(110) Er3Cu3Sb4 surface (I-43d)
functional: r²SCAN
surface energy γ: 1.1 J m-2

Ti6Ni2N (C2/m)
functional: r²SCAN
remark: +3.30 eV and +2.25 eV on other faces
r2SCAN adsorption energy of H relative to that of N: 1.849 eV

(100) AgAu5Al surface (P4/mmm)
functional: r²SCAN
surface energy γ: 1.0 J m-2

TaV15Si8O56 (R3)
functional: r²SCAN
net spin moment: 0.0 μ_B/atom

inverse spinel nickel ferrite (Imma), neutral Ni monovacancy (V_Ni), Ni-rich chemical potentials
functional: r2SCAN+U
E_f: 4.4 eV

Tc3Fe9Co (P1)
functional: r²SCAN
formation energy: 0.0 eV per atom

ScNiCu (Cmcm)
functional: r²SCAN
net spin moment: 0.0 μ_B/atom

CdZnTe2 (I-42d)
functional: NEVPT2
Co²⁺ ⁴T_1(F) absorption band energy: 0.661 eV
energy of the ⁴T_1(⁴P) absorption band of Co²⁺: 2.24 eV

Ba2MgP2 (Cmc21)
functional: r2SCAN+rVV10
cell volume per atom: 30 A^3/atom

LaTaSi3 (P63/mmc)
functional: r²SCAN
remark: −0.88 eV on another face
hydrogen adsorption energy calculated with the r²SCAN functional: -0.49 eV

La2FeGaO6 (P21/c)
functional: r2SCAN+U
mass density: 6.88 g/cm^3
energy relative to competing phases: 11 meV/atom

Zr5Sb3 (Pnma)
functional: r2SCAN+rVV10
elongation of the Wulff shape: 1.08
flatness of the Wulff polyhedron: 1.1
area fraction of the dominant facet family in the Wulff shape: 25 %
average surface energy γ_avg of the Wulff particle: 1.44 J m-2
formation energy at a particle size of 5 nm: -0.545 eV per atom
sphericity Ψ of the equilibrium particle shape: 0.95

BiGa15N16 (Im-3m)
functional: r2SCANh
calculated energy gap: 0.0 eV

Ca8Mg8(AsO4)7(PO4)F8 (C2)
functional: r2SCANh
formation energy: -2.8 eV per atom

Mg2TeS (I-42d)
functional: derived from HSE06, and from the study of doping limits (r2SCAN+rVV10, against HSE06's band edges)
Fermi energy range ΔE_F between the two doping limits: 3.40 eV

BaAu2O4 (I41/a)
functional: HSE
calculated smallest valence-to-conduction band separation at the same k-point: 3.12 eV